Calculated properties

crystal & case & method & remark & log10 of the reaction probability per collision from the gas (300 °C, if the layer doesn't block it) \\
\hline
the reaction CH3OH* → CH3O* + H* on Ru(10-15) precovered with 1.8 (EtCp) per nm² & 1.69 nm² cell & harmonic transition-state theory on rev-vdW-DF2 & this method missed its lab check on clean surfaces' barriers; any barrier to entering the layer is left out & -0.3 \\